formula	system	method	remark	projectile KE after 29.7 fs [eV]	projectile KE after 46.6 fs [eV]	projectile KE after 103.6 fs [eV]	projectile KE after 214.6 fs [eV]	projectile KE after 337.6 fs [eV]	projectile KE after 409.6 fs [eV]
Si(100)-(2×1), with one F on each dimer atom	one impact of a neutral 75 eV Ar atom, incident along the normal, aimed at a point 0.1 Å from the highest atom, which is F, on a line that passes 0.11 Å from F 1.5 Å above the top and 0.60 Å from Si at the top, slab at 0 K, depths below the host's highest atom, negative above it	r²SCAN molecular dynamics	one trajectory, not a mean	2.95	2.43	0.47	0.43	0.63	0.61